We ran r²SCAN on HSE06 geometries on Ca on Y's site next to Si on Y's site in cubic Y2O3 (Ia-3) (charge -1, spin 1/2, on the Y site with 6 O at a mean 2.28 Å and the Y site with 6 O at a mean 2.28 Å, about C1 symmetry, nucleus: O with 4 Y at 2.22 to 2.37 Å, 2.37 Å from the atom with the most spin) (remark: this charge is never the stable one; in a test radical the isotropic part was over 25% off the all-electron value) and found that its ¹⁷O A_iso is -18.6 MHz and its anisotropic part b of the ¹⁷O hyperfine interaction (A∥ = a_iso + 2b) is -3.40 MHz.

When Mo on Ge's site in rutile GeO2 (P42/mnm) (charge 0, spin 1, about D2h symmetry, nucleus: O with 3 Ge at 1.87 to 1.92 Å, 3.46 Å from the atom with the most spin, mean of 4 alike) is calculated with DD-PBE0 on HSE06 geometries, the ¹⁷O A_iso is -3.19 MHz, the anisotropic part b of the ¹⁷O hyperfine interaction (A∥ = a_iso + 2b) is -0.31 MHz, the nuclear quadrupole coupling constant of ¹⁷O is 8.02 MHz and the net spin within the atom's Voronoi cell is 0.004 electrons.

When the Hf_Al-F_O associate in theta-alumina (charge -1, spin 1/2, on the O site with 3 Al at a mean 1.83 Å and the Al site with 6 O at a mean 1.93 Å, about C1 symmetry, nucleus: O with 3 Al at 1.76 to 1.81 Å, 3.26 Å from the atom with the most spin) is calculated with HSE06 hybrid DFT, the ¹⁷O A_iso is -44.4 MHz, the anisotropic part b of the ¹⁷O hyperfine interaction (A∥ = a_iso + 2b) is -6.76 MHz, the nuclear quadrupole coupling constant of ¹⁷O is 3.53 MHz, the EFG asymmetry parameter η is 0.34, the net spin within the atom's Voronoi cell is 0.046 electrons and the local s-channel spin population (PAW-sphere projection) is 0.005 electrons.

We ran DD-PBE0 on HSE06 geometries on the Sn_Hf-Mg_Hf associate in monoclinic hafnium oxide (charge -1, spin 1/2, about C1 symmetry, nucleus: O with 1 Sn at 2.04 Å and 2 Hf at 2.07 to 2.18 Å, 2.72 Å from the atom with the most spin) (remark: this charge is never the stable one) and found that its ¹⁷O A_iso is -7.43 MHz, its anisotropic part b of the ¹⁷O hyperfine interaction (A∥ = a_iso + 2b) is -7.49 MHz, its nuclear quadrupole coupling constant of ¹⁷O is -4.00 MHz and its net spin within the atom's Voronoi cell is 0.040 electrons.

We ran r²SCAN on HSE06 geometries on the point defect Ca_Ga in monoclinic gallium oxide (charge 0, spin 1/2, on the Ga site with 6 O at a mean 2.00 Å, about C1 symmetry, nucleus: O with 2 Ga at 1.91 to 2.07 Å and 1 Ca at 2.32 Å, with the most spin) (remark: in a test radical the isotropic part was over 25% off the all-electron value) and found that its ¹⁷O A_iso is -90.7 MHz and its anisotropic part b of the ¹⁷O hyperfine interaction (A∥ = a_iso + 2b) is -107 MHz.

When the V_O-Li_Zn associate in B4 zinc oxide (charge 0, spin 1/2, about Cs symmetry, nucleus: O with 4 Zn at 1.94 to 1.99 Å, 1.94 Å from the atom with the most spin, mean of 2 alike, the higher in isotropic coupling's size of 2 such) is calculated with r²SCAN on HSE06 geometries (remark: this charge is never the stable one; in a test radical the isotropic part was over 25% off the all-electron value), the ¹⁷O A_iso is -24.2 MHz and the anisotropic part b of the ¹⁷O hyperfine interaction (A∥ = a_iso + 2b) is -5.44 MHz.

We ran HSE06 hybrid DFT on the point defect Te_O in quartz (silica) (P3221) (charge +1, spin 1/2, about C1 symmetry, nucleus: O with 2 Si at 1.60 to 1.62 Å, 3.07 Å from the atom with the most spin) and found that its ¹⁷O A_iso is -5.79 MHz, its anisotropic part b of the ¹⁷O hyperfine interaction (A∥ = a_iso + 2b) is -3.32 MHz, its nuclear quadrupole coupling constant of ¹⁷O is -4.97 MHz, its EFG asymmetry parameter η is 0.22, its net spin within the atom's Voronoi cell is 0.023 electrons and its local s-channel spin population (PAW-sphere projection) is 0.001 electrons.

When the Nb_Zr-Hf_Zr associate in m-zirconia (charge -1, spin 1, about C1 symmetry, nucleus: O with 3 Zr at 2.13 to 2.24 Å and 1 Nb at 2.21 Å, 2.21 Å from the atom with the most spin) is calculated with DD-PBE0 on HSE06 geometries, the ¹⁷O A_iso is 0.57 MHz, the anisotropic part b of the ¹⁷O hyperfine interaction (A∥ = a_iso + 2b) is -2.26 MHz, the nuclear quadrupole coupling constant of ¹⁷O is -0.93 MHz and the net spin within the atom's Voronoi cell is 0.058 electrons.